Simulation summary

| compound | system | functional | remark | result |
|---|---|---|---|---|
| SiO2 on Si(111) (model 2) | Si dangling bond (backed by three Si, a centre of the Pb family) near the interface, 1.1 Å into the Si from interface 2, Fermi level at the VBM of Si, against H2 molecules | hybrid DFT (HSE06) | one site in one model; not checked against measurements | formation energy from the H-passivated site (charge +1) 1.04 eV; formation energy from the H-passivated site (charge 0) 1.18 eV; formation energy from the H-passivated site (charge -1) 2.17 eV |
| unsupported monoclinic θ-Al₂O₃(100) film (C2/m, 6 cation layers) | 11.8 × 2.9 × 5.6 Å cell setting, 2×1 lateral supercell, uptake of 3 HF per 33 Å² of each surface | one-shot HSE06 on r²SCAN+rVV10 orbitals and geometries | not checked against measurements; some molecules are loosely bound and turn easily; sensitive to the arrangement of H; the k-mesh can miss a band edge | ionisation energy (mean of both faces) 8.94 eV; electron affinity (mean of both faces) 2.35 eV; computed band gap (counting any surface states) 6.6 eV |